Calculated properties

Q: What does transition-state theory with Eckart tunneling on ωB97M-V//ωB97X-D3(BJ) give for the gas-phase protolysis Ta(CH3)3Cl2 + CH3SH → Ta(CH3S)(CH3)2Cl2 + CH4 (remark: this method missed its lab check on rates)?
A: The common logarithm of the limiting high-pressure reaction probability per collision at 100 °C is -15.1, the common logarithm of the limiting high-pressure reaction probability per collision at 200 °C is -13.2, the common logarithm of the limiting high-pressure reaction probability per collision at 300 °C is -11.9 and the common logarithm of the limiting high-pressure reaction probability per collision at 400 °C is -11.0.

Q: What does PBEsol (partly with r2SCAN force constants) + T-matrix give for Ta_Sn in cassiterite (stannic oxide) (q = +1) (remark: not checked against measurements; the defect's scattering is probably a little low; a charged defect's resonance can depend on the cell's size)?
A: The frequency of the lowest phonon-scattering resonance, sharp or broad, determined from scattering phase shifts is 2.2 THz.

Q: What does PBEsol give for Nb on Mo's site next to O on S's site in 2H-MoS2 [P63/mmc] (2H polytype, at the measured lattice, charge -1, Cs symmetry, local vibrational mode: the highest of 4)?
A: The harmonic vibrational frequency is 538 cm-1.

Task: estimate the HSE06 on r2SCAN geometries result for an O atom (bonded to 2 In, 1 Ga and 1 Zn; 3.85 Å from the defect) at interstitial H (charge +1; as a hydroxyl; nearest metals In at 2.5 Å, In at 2.6 Å, In at 2.6 Å, In at 2.7 Å and Ga at 2.8 Å) in amorphous InGaZnO_x (In/Ga/Zn molar ratio 4/1/1) (remark: such values missed their lab check; a learned potential made the glass).
Answer: C_Q (e²qQ/h) of ¹⁷O -3.52 MHz

Q: What does HSE06 give for the Mg_Al–Li_Al complex in aluminum nitride (charge -1, spin 1, about Cs symmetry, nucleus: Li with 4 N at 1.92 to 2.23 Å, part of the defect, 2.15 Å from the atom with the most spin)?
A: The ⁷Li isotropic hyperfine coupling constant is -3.87 MHz, the ⁷Li dipolar hyperfine coupling T (A∥ = a_iso + 2T) is -1.75 MHz, the ⁷Li quadrupole coupling constant (QCC) is 0.39 MHz, the EFG asymmetry parameter η is 0.49, the spin density integrated over the atom's Voronoi cell is 0.071 electrons and the N_s↑ − N_s↓ in the atom's PAW sphere is -0.001 electrons.

Q: What does r2SCAN ΔSCF on r2SCAN+rVV10 geometries give for a C atom (in C2H5Zn; bonded to 3 H and C) of the adsorbed product of the step Si-H* + ZnEt2 → Si-ZnEt* + C2H6 on Si0.5Ge0.5(100)-(2×1), with one H on each dimer atom (coverage 0.82 per nm²) (remark: not checked against measurements; one random arrangement of the alloy; the product may have lower forms)?
A: The C 1s chemical shift with respect to C bonded to 3 H and C in diethylzinc vapor is -1.12 eV, the initial-state part of the C 1s shift (relative to C bonded to 3 H and C in gaseous ZnEt2) is 0.27 eV and the final-state (screening) part of the C 1s shift relative to C bonded to 3 H and C in gaseous ZnEt2 is -1.39 eV.

Task: estimate the HSE06 on r2SCAN geometries result for an O atom (bonded to 4 Zn at 1.94 to 2.02 Å) in amorphous InGaZnO_x (In/Ga/Zn molar ratio 2/1/2) (defect-free quenched configuration #5) (remark: such values missed their lab check; a learned potential made the glass).
Answer: C_Q (e²qQ/h) of ¹⁷O -1.97 MHz

Q: What does r2SCAN+rVV10 give for the etch reaction HfF4(s) + 4 H2O(g) → Hf(OH)4(g) + 4 HF(g) of bulk HfF4 [C2/c]?
A: The overall reaction energy, normalized per atom removed is 4.99 eV.